Computed values

P-3m1 AgScSe2(10-10) on Cmc21 Ag2GeS3(010) by r2SCAN+rVV10 with HSE06 band edges -> VBM of AgScSe$_2$ relative to Ag$_2$GeS$_3$ 0.35 eV, CBM of AgScSe$_2$ relative to Ag$_2$GeS$_3$ 0.08 eV
B20 PdGa(100) deposited on tetragonal TaMoN(001) by r2SCAN+rVV10 -> separation work 1.59 J m-2, closest atomic contact across the interface 2.23 Å, contact potential difference Φ(PdGa) − Φ(TaMoN) 1.84 eV
tetragonal PbClF(001) deposited on hexagonal AcBr$_3$(10$\bar{1}$1) by r2SCAN+rVV10 -> separation work 0.31 J m-2, closest atomic contact across the interface 3.06 Å, potential step due to the interface dipole -0.30 eV
interface between ScB$_2$ and α-Ga$_2$O$_3$(11$\bar{2}$0) by r2SCAN -> interfacial energy -3.86 J m-2
cubic ZrRh$_3$(111) deposited on hexagonal MoTe$_2$(0001) by r2SCAN+rVV10 (remark: this method failed a lab check: work of separation) -> separation work 1.66 J m-2
SrSnO$_3$/K$_{0.5}$Na$_{0.5}$NbO$_3$, pseudomorphic on K$_{0.5}$Na$_{0.5}$NbO$_3$(001) by a dielectric-dependent hybrid + SOC -> VBM of SrSnO$_3$ relative to K$_{0.5}$Na$_{0.5}$NbO$_3$ -0.670 eV, calculated band gap E$_g$ of SrSnO$_3$ 4.605 eV, calculated band gap E$_g$ of K$_{0.5}$Na$_{0.5}$NbO$_3$ 3.067 eV
α-Ti$_3$AlC$_2$(0001) deposited on trigonal Tm$_2$O$_2$S(0001) by r2SCAN+rVV10 (remark: this method failed a lab check: work of separation) -> separation work 1.55 J m-2
P63/mcm Ti5Si3(10-10) on Pnma Ca2Si(011) by r2SCAN+rVV10 (remark: this method failed a lab check: work of separation) -> separation work 2.21 J m-2
fluorite-type PrH$_2$(110) deposited on orthorhombic Sr$_2$Ta$_2$O$_7$(010) by r2SCAN+rVV10 (remark: this method failed a lab check: work of separation) -> separation work 1.66 J m-2
SrHfO$_3$/AgNbO$_3$, pseudomorphic on NdScO$_3$(001) by a dielectric-dependent hybrid + SOC (remark: this method failed a lab check: barrier for electrons) -> CBM of AgNbO$_3$ relative to SrHfO$_3$ -2.832 eV
LaGaO$_3$/KTa$_{0.25}$Nb$_{0.75}$O$_3$, pseudomorphic on KTa$_{0.25}$Nb$_{0.75}$O$_3$(001) by a dielectric-dependent hybrid + SOC -> VBM of LaGaO$_3$ relative to KTa$_{0.25}$Nb$_{0.75}$O$_3$ -0.114 eV, calculated band gap E$_g$ of LaGaO$_3$ 5.449 eV, calculated band gap E$_g$ of KTa$_{0.25}$Nb$_{0.75}$O$_3$ 3.019 eV
TiAl(101) bonded to NaCl(001) by r2SCAN+rVV10 (remark: this method failed a lab check: a work of adhesion's change between two substrates) -> ideal work of separation (W$_{sep}$) 0.36 J m-2, W$_{ad}$ (capped at 2γ_metal) 0.36 J m-2, contact angle θ 146 deg